orthorhombic CdHgTe₂ (space group No. 62), (001)-oriented surface, d_slab = 12.0 Å / HSE06 / IP 5.10 eV
wolframite-type magnesium molybdate (space group No. 13), (110)-oriented surface, d_slab = 7.2 Å / r²SCAN+rVV10 / IP 7.61 eV
tetragonal BeCdO₂ (space group No. 122), (110)-oriented surface, d_slab = 9.8 Å / r²SCAN / IP 6.06 eV
orthorhombic ZrSSe (space group No. 31), isolated sheet, 5 monolayers / r²SCAN+D3(BJ) (remark: doubtful) / IP 6.09 eV
orthorhombic MnBiS₂Cl (space group No. 62), (010)-oriented surface, d_slab = 5.7 Å / LDA (remark: not the ground state) / IP 4.65 eV
trigonal Cr₂InCl₆ (space group No. 162), (11-20)-oriented surface, d_slab = 9.3 Å / r²SCAN / IP 5.69 eV
trigonal CsSrBiBr₆ (space group No. 149), (11-20)-oriented surface, d_slab = 15.3 Å / PBEsol / IP 6.67 eV
Li2Ba2ZrS5 (space group C2/m), (010) surface, 6.0 Å film / r²SCAN / IP 4.58 eV
orthorhombic TlHgCl₃ (space group No. 62), (100)-oriented surface, d_slab = 9.1 Å / MS1 / IP 6.84 eV
monoclinic Cs₃Rb₂I₅ (space group No. 12), (100)-oriented surface, d_slab = 7.6 Å / LDA / IP 4.77 eV
monoclinic CaMnF₆ (space group No. 12), (100)-oriented surface, d_slab = 11.7 Å / HSE06 / IP 10.56 eV
monoclinic HPbOI (space group No. 12), isolated sheet, 3 monolayers / HSE06 / IP 6.25 eV